We ran r²SCAN+U on triclinic scandium vanadium oxide (ScV₂O₆) (#1) and found that its shear modulus of elasticity is 45 GPa and its tensile modulus is 115 GPa.

When monoclinic La₃Ge₂Si₂ (#12) is calculated with r2SCAN meta-GGA, the volumetric mass density is 5.85 g/cm^3, the ΔE vs. competing phases is -13 meV per atom, the atomisation energy per atom is 4.99 eV/atom and the DOS at the Fermi level is 0.35 per eV per atom.

When tetragonal Ag₂InBSe₄ (#82) is calculated with HSE06 with spin-orbit coupling where it matters, at 300 K, the density of states effective mass of holes calculated with the HSE06 hybrid functional is 1.85 m_0.

When rhombohedral intermetallic Ce₂Co₃Ru (#166) is calculated with r2SCAN meta-GGA, the computed E_gap is 0.00 eV.

We ran r²SCAN0 on triclinic calcium zirconium tungsten oxide (Ca₁₆Zr₁₅WO₄₈) (#2) and found that its volumetric mass density is 4.85 g/cm^3 and its ΔE vs. competing phases is 12 meV per atom.

When monoclinic Bi₂P₄O₁₃ (#15) is calculated with r2SCAN meta-GGA, the magnetic moment per atom is 0.00 μB per atom.

When rhombohedral TlBS₂ (#166) is calculated with HSE06 hybrid DFT, the computed E_gap is 2.42 eV.

We ran r²SCAN+rVV10 on hexagonal ordered Hf₀.₅Zr₀.₅ (#187) and found that its ΔH_f is 0.01 eV/atom.

When monoclinic V₃Si₂O₈ (#14) is calculated with HSE06 hybrid DFT, the ΔH_f is -2.77 eV/atom.

When AuCu3-type YIn₃ is calculated with r2SCAN meta-GGA, the shear modulus of elasticity is 26 GPa and the tensile modulus is 68 GPa.

When tetragonal hafnium silicide (Hf₃Si) (#86) (compare: mixture) is calculated with LDA against the same mixture relaxed again, the energy above the competing phase assemblage in the local-density approximation is 40 meV per atom.

When ZnSb2O4 (P42/mbc) is calculated with r²SCAN+rVV10, the bulk modulus K is 59 GPa.

We ran r2SCAN meta-GGA on triclinic silver tin fluoride (AgSnF₆) (#2) and found that its maximum atomic magnetic moment μ_max is 0.62 μ_B, its μ_0M_s is 0.00 T and its lowest energy among non-FM spin configurations, referenced to FM is -2 meV per magnetic atom.

We ran the study of a defect (r²SCAN+rVV10, against HSE06's band edges) on Cr_Si in monoclinic SiSe₂ (silicon(IV) selenide) (#14) and found that its defect formation energy E_f (E_F at midgap, most favorable chemical potentials) is 1.23 eV.

When the (023) surface of Hf3PN (Cmcm) is calculated with r2SCAN meta-GGA, the surface formation energy is 2.10 J m-2.

We ran r²SCAN with independent particles and HSE06's gap, at long wavelengths on tetragonal Hf₃GeO₈ (#121) (gap: HSE06, wavelength: 589, thickness: 500) and found that its zero-frequency IPA refractive index n(0) is 2.05 and its IPA birefringence Δn(0) in the static limit is 0.063.